Simulation summary

terbium ruthenium phosphide Tb5Ru19P12 [No. 189], neutral P vacancy defect (VP), 3f position, fractional coordinates 0.81, 0, 0, P-rich chemical potential
functional: r²SCAN
ΔEf: 4.71 eV

CdAg4Ge2S7 [No. 9], neutral Cd vacancy defect (VCd), Cd-rich conditions
functional: r²SCAN
ΔEf: 2.92 eV

Gd2Ti2O7 [Fd-3m], neutral O vacancy, site 48f at 0.42 0.12 0.12, O-rich
functional: r²SCAN
ΔEf: 5.78 eV

barium titanium oxide Ba3Ti3O8 [No. 2], neutral O vacancy defect (VO), Wyckoff 2i, x = 0.17, y = 0.66, z = 0.34, oxygen-rich growth
functional: r2SCAN+U
ΔEf: 6.28 eV

NdPO4 [P21/c], neutral O vacancy, site 4e at 0.41 0.21 0.12, O-rich
functional: r²SCAN
ΔEf: 4.94 eV

strontium niobium oxide SrNb2O4 [No. 57], neutral O vacancy defect (VO), 4d position, fractional coordinates 0.49, 0.65, 0.25, O-rich chemical potential
functional: r²SCAN
ΔEf: 5.93 eV

zirconium sulfide ZrS3 [No. 11], neutral Zr vacancy defect (VZr), Zr-rich conditions
functional: r2SCAN+rVV10
ΔEf: 8.47 eV

CrB-type AlHf [No. 63], neutral Al vacancy defect (VAl), Al-rich conditions
functional: r²SCAN
ΔEf: 2.91 eV

strontium gadolinium oxide Sr2GdO4 [No. 55], neutral Sr vacancy defect (VSr), Sr-rich conditions
functional: r²SCAN
ΔEf: 8.16 eV

magnesium rhodium boride Mg8Rh4B [No. 227], neutral B vacancy defect (VB), B-rich conditions
functional: r²SCAN
ΔEf: 1.09 eV

copper magnesium tungsten oxide CuMg2WO6 [No. 14], neutral O vacancy defect (VO), 4e site (0.2, 0.71, 0.39), under O-rich conditions
functional: r²SCAN
ΔEf: 3.07 eV

bismuth tantalum oxide BiTa7O19 [No. 188], neutral Bi vacancy defect (VBi), Bi-rich conditions
functional: r²SCAN
ΔEf: 7.06 eV

tin telluride Sn5Te7 [No. 164], neutral Te vacancy defect (VTe), under Te-rich growth conditions, lattice site 2d (1/3, 2/3, 0.65)
functional: r2SCAN+rVV10
ΔEf: 1.07 eV

epsilon-Ag3Sn [Pmmn], neutral Ag vacancy, site 2a at 0.25 0.25 0.17, Ag-rich
functional: r²SCAN
ΔEf: 0.41 eV

CuLaOTe [No. 129], neutral O vacancy defect (VO), O-rich conditions
functional: r²SCAN
ΔEf: 6.61 eV

barium gold sulfide BaAu2S2 [No. 141], neutral Au vacancy defect (VAu), Au-rich conditions
functional: r2SCAN+rVV10
ΔEf: 1.41 eV

anti-ThCr2Si2-type BiGd2O2, neutral Gd vacancy defect (VGd), Gd-rich conditions
functional: r²SCAN
ΔEf: 6.86 eV

intermetallic Sc3MgRu2 [No. 123], neutral Mg vacancy defect (VMg), Mg-rich conditions
functional: r²SCAN
ΔEf: 1.24 eV

magnesium scandium zirconium nitride MgScZr2N4 [No. 74], neutral Zr vacancy defect (VZr), 4d position, fractional coordinates 0.25, 0.25, 0.75, Zr-rich chemical potential
functional: r²SCAN
ΔEf: 4.07 eV

silver magnesium aluminum telluride AgMg2AlTe4 [No. 121], neutral Mg vacancy defect (VMg), Mg-rich conditions
functional: r2SCAN+rVV10
ΔEf: 3.90 eV

cesium aluminum fluoride CsAlF4 [No. 189], neutral F vacancy defect (VF), 6k site at (0.16, 0.74, 0.5), F-rich conditions
functional: r²SCAN
ΔEf: 6.93 eV

intermetallic Nb3Ga2 [No. 127], neutral Ga vacancy defect (VGa), Ga-rich conditions
functional: r²SCAN
ΔEf: 3.52 eV

intermetallic ScNi5 [No. 191], neutral Ni vacancy defect (VNi), 2c position, (x, y, z) = (1/3, 2/3, 0), nickel-rich regime
functional: r²SCAN
ΔEf: 1.35 eV

magnesium nickel boride MgNi3B2 [No. 181], neutral Mg vacancy defect (VMg), Mg-rich conditions
functional: r²SCAN
ΔEf: 1.82 eV